mBJ predicts that SnSi6 [C2/m, #12] has a computed widest gap near the Fermi level of 0.660 eV and a computed gap between filled and empty levels of 0.660 eV.
r²SCAN predicts that neutral V(B) (site 1 of 2) in InB4Sb5 [Cm, #8] (30-atom cell) has a mean outward shift of the defect site's first shell of neighbours of -0.078 Å and a largest shift of a host atom of 0.356 Å.
PBEsol+SOC gives the (110) surface of L10 FeNi [P4/mmm] (5.2 Å film) a net magnetic moment of 1.74 μB per atom.
HSE predicts that the (110) surface of MnNiN2 [I-42d] (4.5 Å film) has a density of states within about 0.2 eV of the Fermi level of 0.394 states/eV per atom.
HSE gives InGa3P2Sb2 [P-4m2] a computed band gap of 0.75 eV.
GGA-PBEsol predicts that the NpCl4 (110) surface [I41/amd, #141] (14.5 Å film) (remark: doubtful) has a density of states within about 0.2 eV of the Fermi level of 1.318 states/eV per atom and a spin polarisation near the Fermi level of 100 %.
r2SCAN+D3(BJ) gives Rb(Ba) in IrBa2O4 [I4/mmm, #139] (1 in 10) a density of states within about 0.4 eV of the Fermi level of 0.480 states/eV per atom.
GGA-PBEsol gives a film with its surfaces parallel to the (110) planes of ZnCoMn2 (about 8 Å thick, with Ge for the outermost Zn) (remark: doubtful) a work function of 4.64 eV.
GGA-PBEsol predicts that the SrI2-type EuI2 (010) surface (14.8 Å film) has an ionization potential of 4.18 eV.
HSE gives a neutral C interstitial in Ti3Pd2Al2 [R-3m] (28-atom cell, from the pure elements) (remark: doubtful: it includes the strain energy of another functional's geometry) a formation energy of 0.86 eV.
r²SCAN predicts that the (010) surface of PtNi2Ag3O6 [C2/m] (4.5 Å film) has a work function of 5.18 eV.
optB88-vdW predicts that Pt4Rh3Ru2 [C2/m, #12] has a density of states within about 0.2 eV of the Fermi level of 1.252 states/eV per atom.
mBEEF gives the RbFr2Sb (0001) surface [P63/mmc, #194] (12.0 Å film) (remark: doubtful: it includes the strain energy of another functional's geometry) a surface energy of 0.11 J/m².
HSE gives a film with its surfaces parallel to the (11-20) planes of Ca2SF2 (about 10 Å thick (on the ordered crystal's own axes), with Pb for the outermost Ca) a computed smallest direct gap of 3.283 eV.
HSE gives V2Sr3AsO7 [Cm, #8] (far pair) (remark: doubtful: the moment doesn't fit the electron count, so bands are partly filled on this k-mesh) a computed widest gap near the Fermi level of 1.374 eV, a computed gap between filled and empty levels of 0.000 eV, a net spin moment of the cell of 1 μB and a largest spin moment on one atom of 0.364 μB.
GGA-PBEsol gives ζ′-SnAu5 a density of states within about 0.4 eV of the Fermi level of 0.275 states/eV per atom.
r2SCAN+rVV10 gives neutral B(As) in AlB2PAs2 [Imm2, #44] (30-atom cell, from the pure elements) (remark: doubtful: it includes the strain energy of another functional's geometry) a formation energy of 2.91 eV.
r²SCAN predicts that neutral N(i) in MgCa4 [Cc, #9] (30-atom cell) has a largest shift of a host atom of 0.324 Å.
SevenNet-0 (machine-learned potential) predicts that Ga2Mg5Ca [Immm, #71] (remark: doubtful: it relaxed to a cell whose proportions differ from the given one's by over 8%; without LO-TO splitting) has a highest zone-center phonon frequency of 227 cm⁻¹.
GGA-PBEsol predicts that the AlBiTe3 (010) surface [P21/m, #11] (4.1 Å film) has an ionization potential of 5.45 eV.
TASK predicts that Ta(As) (6-fold site) in α-As2Te3 (1 in 12) (remark: doubtful) has a net spin moment of the cell of 2 μB and a largest spin moment on one atom of 1.147 μB.
rev-vdW-DF2 predicts that a 2D sheet of TaFeTe3 [P21/m, #11] (1 layer) (remark: doubtful) has a spin polarisation near the Fermi level of 13.92 %.
GGA-PBEsol gives Al4AuRh5Fe2 [I4/mmm, #139] a density of states within about 0.4 eV of the Fermi level of 0.549 states/eV per atom, a spin polarisation near the Fermi level of -32.21 % and a largest spin moment on one atom of 3.029 μB.
LDA gives YMg2Sr [P4/mmm, #123] (remark: doubtful: it includes the strain energy of another functional's geometry) a formation energy of -0.04 eV per atom.
r2SCAN+SOC predicts that the (001) surface of HfVGe [P4/nmm] (21.6 Å film) has a density of states within about 0.2 eV of the Fermi level of 0.678 states/eV per atom.
r²SCAN gives neutral V(Ca) in ordered Sr1.5Ca0.5Zn [P4/mmm, #123] (24-atom cell, from the pure elements) a formation energy of 1.02 eV.
r²SCAN gives La5NO2Se4 [C2/m] (remark: doubtful) a mean electron effective mass of 1.46 electron masses.
HSE gives a (100) film of BaZn2InSn (about 9 Å thick (on the ordered crystal's own axes), with Ag for the outermost In) a work function of 3.20 eV.
vdW-DF predicts that Al substituting for Ge in Cu2GeSe3 [P31m] (1 in 6) (remark: doubtful: it includes the strain energy of another functional's geometry) has a substitution energy of -2.21 eV.
r²SCAN gives Zn11AuSr [P-1, #2] a density of states within about 0.4 eV of the Fermi level of 0.301 states/eV per atom.
r²SCAN gives Mn substituting for Co in Co2FeAl [Fm-3m] (1 in 16) a substitution energy of 0.64 eV.
rMS-RPBEl gives neutral V(In) (5-fold site) in In6SrBa4 [P-6m2, #187] (33-atom cell, from the pure elements) (remark: doubtful: it includes the strain energy of another functional's geometry) a formation energy of 1.04 eV.